Simulation summary

At the HSE06+D3(BJ) level, AuSeH [P-1] shows a minimum optical phonon frequency ω_min at the Γ point (imaginary modes negative) of -35.58 cm-1. At the GGA-PBEsol level, Cd4MgO5 [I4/m, tetragonal] (under biaxial strain of +1% in the (100) plane) shows a minimum optical phonon frequency ω_min at the Γ point (imaginary modes negative) of 74.63 cm-1. According to GGA-PBEsol, CsCdBiCl6 [P312] has a minimum optical phonon frequency ω_min at the Γ point (imaginary modes negative) of 30.29 cm-1, a mean clamped-ion dielectric constant of 3.023, a static refractive index n(0) averaged over directions of 1.739 and an extraordinary minus ordinary refractive index of -0.161. According to GGA-PBEsol, Hg2MgTe6Zn3 [P3m1, trigonal] (under uniaxial strain of -3.6% in the [0001] direction, other dimensions fixed) has a minimum optical phonon frequency ω_min at the Γ point (imaginary modes negative) of 13.82 cm-1. According to GGA-PBEsol, AsLaTe [P4/nmm, tetragonal] has a minimum optical phonon frequency ω_min at the Γ point (imaginary modes negative) of -102.3 cm-1. According to r²SCAN+D3(BJ), AgCaO4P [I-4, tetragonal] has a minimum optical phonon frequency ω_min at the Γ point (imaginary modes negative) of 66.40 cm-1, a mean clamped-ion dielectric constant of 2.662, a static refractive index n(0) averaged over directions of 1.632 and an extraordinary minus ordinary refractive index of -0.018. According to r2SCAN meta-GGA, rock-salt BaO [Fm-3m] (+2.4% biaxial strain in the (001) plane, other dimensions held) has a minimum optical phonon frequency ω_min at the Γ point (imaginary modes negative) of 34.61 cm-1, a mean clamped-ion dielectric constant of 3.846, a static refractive index n(0) averaged over directions of 1.961 and an extraordinary minus ordinary refractive index of 0.015. Experimentally, unstrained BaO (Fm-3m) has an electronic permittivity of 3.9 (square of refractive index) and a refractive index of 1.98 (at 589.3 nm, 293 K). At the GGA-PBEsol level, K2Li4PSb [Pmm2, orthorhombic] shows a minimum optical phonon frequency ω_min at the Γ point (imaginary modes negative) of 62.44 cm-1.